Simulation summary

We ran HSE06+D3 on SrPtCl6 (R-3m, rhombohedral) (remark: doubtful: it relaxed to a cell whose proportions differ from the given one's by over 8%) and found that its effective mass of electrons is 0.43 mₑ.
We ran optB88-vdW on HgInTeI (P3m1, trigonal) (biaxially strained by -0.8% in the (0001) plane) and found that its effective mass of electrons is 0.11 mₑ.
When anticotunnite lithium oxide (ε = +1.5% along [001], all other strain components zero) is calculated with DFT (PBEsol) (remark: doubtful: the differences between the cells may be largely numerical noise or rounding), the effective mass of electrons is 0.79 mₑ.
When rhombohedral Lu6MoO12 is calculated with DFT (PBEsol) (remark: doubtful), the effective mass of electrons is 2.48 mₑ.
We ran hybrid DFT (HSE06) on K2Ge2H4ICl (Pm, monoclinic) (remark: doubtful) and found that its effective mass of electrons is 0.39 mₑ.
We ran DFT (PBEsol) on InAl2Sb3 (Imm2, orthorhombic) and found that its effective mass of electrons is 0.05 mₑ.
When FeN3O3Br (P6_3mc, hexagonal) is calculated with DFT (LDA) (remark: doubtful), the effective mass of electrons is 4.58 mₑ.
We ran DFT (PBEsol) on Cd2ZnSSe2 (Cmc2_1, orthorhombic) (+1.2% [100] uniaxial strain) and found that its effective mass of electrons is 0.09 mₑ.
When SnGeSc4Se8 (R3m, rhombohedral) is calculated with DFT (PBEsol), the effective mass of electrons is 0.81 mₑ.
We ran PBEsol+D3(BJ) on C2H2N6O4 (P2_1/c, monoclinic) (2 GPa) (remark: doubtful) and found that its effective mass of electrons is 6.37 mₑ.
We ran r²SCAN-L on Cl (Pbca) (at 2 GPa) and found that its effective mass of electrons is 3.06 mₑ.
As measured, CuAlS2 (I-42d) has an electron mass of 0.12 m_e (single crystal, exciton reflectivity analysis). When copper aluminum disulfide (CuAlS2) (P4_2/m, tetragonal) is calculated with WC (remark: doubtful: it relaxed to a cell whose proportions differ from the given one's by over 8%), the effective mass of electrons is 0.60 mₑ.
When LiSc2BiO6 (R3, rhombohedral) (biaxially strained by -0.75% in the (0001) plane) is calculated with r²SCAN+rVV10+SOC, the effective mass of electrons is 0.77 mₑ.
We ran HISS on C18H10Cl2O2S2 (P-1, triclinic) (ε = -3.6% along [100], all other strain components zero) (remark: doubtful) and found that its effective mass of electrons is 5.37 mₑ.
When dry ice (carbon dioxide) is calculated with HLE17, the effective mass of electrons is 0.82 mₑ.
When Li2N2C2SO (Pm, monoclinic) is calculated with rev-vdW-DF2, the effective mass of electrons is 1.72 mₑ.